Calculated properties

an α-In2Se3-type monolayer of In2Se3, at +2% biaxial strain, relaxed from a polar start, fourfold metal below and sixfold above
functional: PBEsol with spin-orbit coupling
remark: not checked against measurements
VBM vs. upper vacuum level (at 0.35 of Γ→M): -6.416 eV
conduction band minimum at Γ relative to the top vacuum level: -5.701 eV

SnS-type GeS monolayer, at -1% biaxial strain, relaxed from a polar start
functional: PBEsol
remark: not checked against measurements
E_v vs. top-surface vacuum level: -4.441 eV
conduction-band minimum (CBM) measured from the upper-surface vacuum level: -3.363 eV

bilayer of α-In2Se3-type In2S3 (fourfold side down) in AbBcA BcCaB stacking, sites lettered from the bottom, anions in capitals
functional: rev-vdW-DF2
remark: not checked against measurements; rough, as the gap is nearly or fully closed; a layer's own planes slip at some shifts, so it may keep its form only by symmetry
E_v vs. top-surface vacuum level: -7.190 eV
conduction-band minimum (CBM) measured from the upper-surface vacuum level: -7.184 eV

NbOI2-type NbOCl2 monolayer, at +4% biaxial strain, relaxed from a polar start
functional: HSE06 on r²SCAN+rVV10 geometries
remark: not checked against measurements
valence band maximum relative to the vacuum above (at X): -6.558 eV
conduction band minimum at Y relative to the top vacuum level: -4.492 eV

4-layer stack of BN in Ab Ca Ac Ca stacking, sites lettered from the bottom, anions in capitals
functional: optB86b-vdW
remark: not checked against measurements
E_v vs. top-surface vacuum level: -6.003 eV
conduction-band minimum (CBM) measured from the upper-surface vacuum level: -1.718 eV

a 3-layer stack of MoS2 in AbA CaC AcA stacking, sites lettered from the bottom, anions in capitals
functional: rev-vdW-DF2
remark: not checked against measurements
E_v vs. top-surface vacuum level: -5.587 eV
conduction-band minimum (CBM) measured from the upper-surface vacuum level: -4.525 eV

single-layer HfS2 stacked on polar single-layer CuInP2S6, √3×√3 on 1×1 cells, rotated by 30°, the polar layer strained to fit, the polar layer's dipole towards HfS2, which lies on its side with the Cu
functional: optB86b-vdW
remark: not checked against measurements
E_v vs. top-surface vacuum level: -6.117 eV
conduction-band minimum (CBM) measured from the upper-surface vacuum level: -5.312 eV

a 5-layer stack of GaS in AbbA CaaC AbbA CaaC AbbA stacking, sites lettered from the bottom, anions in capitals
functional: rev-vdW-DF2 with spin-orbit coupling
remark: not checked against measurements
valence band edge vs. the vacuum level above the top surface (at 0.03 of the way along Γ→K): -5.878 eV
contribution of layer 1 from the bottom to the valence band maximum: 9 %
contribution of layer 2 from the bottom to the valence band maximum: 25 %
contribution of layer 3 from the bottom to the valence band maximum: 33 %
contribution of layer 4 from the bottom to the valence band maximum: 25 %
contribution of layer 5 from the bottom to the valence band maximum: 9 %

single-layer HfSe2 stacked on polar single-layer CuInP2Se6, √3×√3 on 1×1 cells, rotated by 30°, the polar layer strained to fit, the polar layer's dipole towards HfSe2, which lies on its side with the Cu
functional: r²SCAN+rVV10
remark: not checked against measurements
valence band maximum relative to the vacuum above (at Γ in the supercell's folded zone): -5.783 eV
contribution of layer 1 from the bottom to the valence band maximum: 97 %
contribution of layer 2 from the bottom to the valence band maximum: 3 %
conduction band minimum relative to the vacuum above (at M in the supercell's folded zone): -4.976 eV
fraction of the CBM probability density in layer 1 from the bottom: 1 %
fraction of the CBM probability density in layer 2 from the bottom: 99 %

monolayer SnSe2 on a polar monolayer of CuInP2Se6, √3×√3 on 1×1 cells, rotated by 30°, the polar layer strained to fit, the polar layer's dipole away from SnSe2, which lies on its side without the Cu
functional: optB86b-vdW
remark: not checked against measurements
E_v vs. top-surface vacuum level: -6.114 eV
conduction-band minimum (CBM) measured from the upper-surface vacuum level: -5.464 eV

bilayer van der Waals heterostructure of PtSe2 on ZrS2 in the antiparallel AbC BaC configuration, sites lettered from the bottom, anions in capitals, strained to a common lattice
functional: optB86b-vdW
remark: not checked against measurements
E_v vs. top-surface vacuum level: -5.768 eV
conduction-band minimum (CBM) measured from the upper-surface vacuum level: -5.506 eV

a stack of MoS2, MoS2 and WS2 (bottom to top) in AbA BcB CaC stacking, sites lettered from the bottom, anions in capitals, strained to a common lattice
functional: LDA
remark: not checked against measurements
E_v vs. top-surface vacuum level: -5.493 eV
conduction-band minimum (CBM) measured from the upper-surface vacuum level: -4.549 eV

bilayer of H-WSTe (Te-W-S from the bottom) on WSe2 in AbA BcB stacking, sites lettered from the bottom, anions in capitals, strained to a common lattice
functional: r²SCAN+rVV10
remark: not checked against measurements
absolute Γ-point VBM position (referenced to the vacuum above): -5.954 eV
contribution of layer 1 from the bottom to the valence band maximum: 2 %
contribution of layer 2 from the bottom to the valence band maximum: 98 %
conduction band minimum at K relative to the top vacuum level: -5.186 eV
fraction of the CBM probability density in layer 1 from the bottom: 100 %
fraction of the CBM probability density in layer 2 from the bottom: 0.00 %

an SnS-type monolayer of GeSe, at +2% strain along the zigzag axis with the other axis held, relaxed from a polar start
functional: HSE06 on r²SCAN+rVV10 geometries
remark: not checked against measurements
valence band maximum relative to the vacuum above (at 0.78 of the way from Γ to X): -5.223 eV
conduction band minimum at 0.76 of the way along Γ–Y relative to the top vacuum level: -3.156 eV

4L-MoSe2 in the AbA-BcB-CbC-BaB configuration, sites lettered from the bottom, anions in capitals
functional: r²SCAN+rVV10
remark: not checked against measurements
absolute Γ-point VBM position (referenced to the vacuum above): -5.297 eV
contribution of layer 1 from the bottom to the valence band maximum: 7 %
contribution of layer 2 from the bottom to the valence band maximum: 34 %
contribution of layer 3 from the bottom to the valence band maximum: 44 %
contribution of layer 4 from the bottom to the valence band maximum: 15 %
conduction band minimum at 0.56 of the way along Γ–K relative to the top vacuum level: -4.173 eV

WSe2 (bottom)/WSSe (top) bilayer with stacking sequence AbA BcB and S-W-Se planes in ascending order, sites lettered from the bottom, anions in capitals, strained to a common lattice
functional: rev-vdW-DF2
remark: not checked against measurements
E_v vs. top-surface vacuum level: -4.702 eV
conduction-band minimum (CBM) measured from the upper-surface vacuum level: -3.690 eV